Calculated properties

Ti₅Al₂C₃(0001)/hexagonal MoS₂(0001) interface by r2SCAN+rVV10 (remark: this method failed a lab check: work of separation) -> interfacial work of separation 2.99 J/m²
Mo(100)/hexagonal GaN(10-10) interface by r2SCAN+rVV10 (remark: this method failed a lab check: work of separation) -> interfacial work of separation 2.98 J/m²
P63/mmc WS2(0001) on Fm-3m GeTe(111) by r2SCAN+rVV10 -> interfacial work of separation 0.30 J/m², shortest nearest-neighbor distance across the interface 3.06 Å, interface dipole (ID) 0.00 eV
BaNiO₃(10-10)/CaMg₂Sb₂(10-11) interface by r2SCAN+rVV10 -> interfacial work of separation 0.99 J/m², shortest nearest-neighbor distance across the interface 2.03 Å, interface dipole (ID) -1.50 eV
TaIrTe₄(001)/CdZnTe₂(100) [zincblende (110)] interface by r2SCAN+rVV10 (remark: this method failed a lab check: work of separation) -> interfacial work of separation 0.22 J/m²
F-43m AlP(100) on Fm-3m SrTe(100) by r2SCAN+rVV10 -> interfacial work of separation 0.75 J/m², shortest nearest-neighbor distance across the interface 2.62 Å, interface dipole (ID) 1.10 eV
hexagonal NbN(10-11)/Cs₂S₃(010) interface by r2SCAN+rVV10 (remark: this method failed a lab check: work of separation) -> interfacial work of separation 1.66 J/m²
Cmcm Pd3Te2(021) on I4/mcm Ta2Ni(211) by r2SCAN+rVV10 -> interfacial work of separation 3.78 J/m², shortest nearest-neighbor distance across the interface 2.54 Å, Φ(Pd₃Te₂) − Φ(Ta₂Ni) 0.50 eV
Im-3m Ir3Ge7(110) on Fm-3m PbSe(110) by r2SCAN+rVV10 (remark: this method failed a lab check: work of separation) -> interfacial work of separation 1.05 J/m²
BaSrTi₂O₆(100) [perovskite (110)]/La₂Zr₂O₇(110) interface by r2SCAN+rVV10 -> interfacial work of separation 0.74 J/m², shortest nearest-neighbor distance across the interface 2.08 Å, interface dipole (ID) 0.68 eV
ZnSe(110)/AgIn₅Se₈(001) interface by r2SCAN+rVV10 -> interfacial work of separation 0.24 J/m², shortest nearest-neighbor distance across the interface 2.82 Å, interface dipole (ID) -0.34 eV
R-3c LaCuO3(10-14) on Cmc21 Cs2Se3(010) by r2SCAN+rVV10 (remark: this method failed a lab check: work of separation) -> interfacial work of separation 0.56 J/m²